First-principles data

Calculations on GaAl2P3 (space group Cmc21) (Cmc21 order with 44% unlike pairs) with MACE-MPA-0 (machine-learned potential) yield an energy relative to the ordered Cm structure of 0.475 meV/atom.
Calculations on monoclinic Y₂HfTiO₇ (space group C2/m) (C2/m ordered phase, 100% dissimilar pairs) with HSEsol (remark: doubtful: it includes the strain energy of another functional's geometry) yield an energy relative to the ordered Cm structure of 0.022 meV/atom.
Calculations on WMoN2 (space group Pnnm) with PET-MAD-S 1.6 (machine-learned potential) (remark: doubtful: the cells may differ in a second way, such as a distortion that only some of them made, so their differences needn't come from the stated change) yield an energy relative to the ordered Cm structure of 38.77 meV/atom.
With revTPSS, we obtain for triclinic InGaAlAs₃ (space group P1) (remark: doubtful: it includes the strain energy of another functional's geometry) an energy relative to the ordered Cm structure of 2.410 meV/atom.
With PBEsol, we obtain for SnGeBi2Te5 (space group P1) (P1 order with 56% unlike pairs) an energy relative to the ordered Cm structure of -0.510 meV/atom.
With MS2, we obtain for monoclinic In₂GeSiO₇ (space group C2/m) (C2/m ordered phase, 0% dissimilar pairs) (remark: doubtful: it includes the strain energy of another functional's geometry) an energy relative to the ordered Cm structure of 2.613 meV/atom.
With LAK, we obtain for triclinic Ge₂BiSbTe₅ (space group P1) (P1 ordered phase, 67% dissimilar pairs) (remark: doubtful: it includes the strain energy of another functional's geometry) an energy relative to the ordered Cm structure of 3.378 meV/atom.
Calculations on trigonal ordered W₀.₃₇₅Mo₀.₆₂₅N (space group P3̄m1) with TPSS (remark: doubtful: it includes the strain energy of another functional's geometry) yield an energy relative to the ordered Cm structure of 2.891 meV/atom.
With PBEsol, we obtain for Ga4PAs2Sb (space group P1) (P1 order with 60% unlike pairs) an energy relative to the ordered Cm structure of -0.667 meV/atom.
Calculations on triclinic ordered Al₀.₂₅Ga₀.₇₅As₀.₅Sb₀.₅ (space group P1) (P1 ordered phase, 46% dissimilar pairs) with HSE06 (remark: doubtful: it includes the strain energy of another functional's geometry) yield an energy relative to the ordered Cm structure of -9.197 meV/atom.
Calculations on triclinic Ge₂Sb₂Te₅ (space group P1) (P1 ordered phase, 44% dissimilar pairs) with PBEsol0 (remark: doubtful: it includes the strain energy of another functional's geometry) yield an energy relative to the ordered Cm structure of -3.435 meV/atom.
Calculations on monoclinic Pt₃Se₂Te₄ (space group C2/m) (C2/m ordered phase, 39% dissimilar pairs) with MACE-MPA-0 (machine-learned potential) (remark: doubtful: it includes the strain energy of another functional's geometry) yield an energy relative to the ordered Cm structure of 1.225 meV/atom.
With r²SCAN, we obtain for triclinic ordered Mg₀.₂₅Cd₀.₅Hg₀.₂₅S (space group P1) (P1 ordered phase, 56% dissimilar pairs) (remark: doubtful: it includes the strain energy of another functional's geometry) an energy relative to the ordered Cm structure of -0.435 meV/atom.
With LDA, we obtain for ZnCd3S3Se (space group P1) (P1 order with 46% unlike pairs) (remark: doubtful: it includes the strain energy of another functional's geometry) an energy relative to the ordered Cm structure of -1.139 meV/atom.
With PBE, we obtain for triclinic ordered Cd₀.₂₅Zn₀.₇₅O (space group P1) (P1 ordered phase, 42% dissimilar pairs) (remark: doubtful: it includes the strain energy of another functional's geometry) an energy relative to the ordered Cm structure of -0.055 meV/atom.
With LDA, we obtain for monoclinic Cd₂VAsO₇ (space group C2/m) (C2/m ordered phase, 0% dissimilar pairs) an energy relative to the ordered Cm structure of 10.93 meV/atom.